{"formula": "BaRh3Sn2", "sg": "No. 191", "xc": "AM05", "E_form [eV/atom]": -0.54}